Computed values

## an isolated pair of neutral Co and Pb atoms, lowest electronic state found, spin-unrestricted
scalar-relativistic LDA results
remark: unlike r2SCAN's
net number of unpaired spins at a separation of 0.4 Å: 1
net number of unpaired spins at a separation of 1.2 Å: 1

## polar orthorhombic (Pca21) Hf0.5Zr0.5O2 with Ba on 6.25% of the cation sites and Ta on 12.5% of the cation sites, stress-free, one quasi-random Hf13Zr13Ta4Ba2O64 cell
r²SCAN results
⟨ε^S⟩, static relative permittivity: 26.8
static dielectric tensor component ε$_{11}$ at fixed strain, with 1 along the long axis a: 23.3
κ along b (static, fixed strain): 29.7
static dielectric constant parallel to the polarization axis c at constant strain: 27.5

## aluminium antimonide (F-43m), (110) antiphase boundary, at a hole carrier density n$_h$ of 2×10^20 cm^-3
LDA on r2SCAN geometries results
remark: not checked against measurements
fault energy per unit area: 393 mJ/m²

## OH- and H-passivated Ge(100)-2×1 (one of each per dimer, OH lining one side of the row and H the other), Hf atom (in Cl3Hf; bonded to 3 Cl, and to 2 O of the surface) of the adsorbed product of the step O-H* + HfCl4 → O-HfCl3* + HCl, θ = 0.78 nm⁻²
r2SCAN+rVV10 results
remark: the product may have lower forms
min. Hf-Cl bond distance: 2.33 Å
longest Hf-Cl bond distance: 2.42 Å
minimum Hf–O bond distance to the substrate: 1.90 Å
longest adsorbate–surface Hf–O bond: 2.22 Å
Δz above the uppermost heavy atom of the adsorbate-free surface: 1.1 Å